Computed values

GGA-PBEsol run on Ta self-diffusion along the Σ7 (321)[-111] symmetric tilt grain boundary in bcc Ta (remark: the same calculation in r2SCAN missed its lab check; metastable, as the host can rebuild around the defect) finished: energy barrier for migration of tantalum self-interstitials parallel to [-111] = 0.51 eV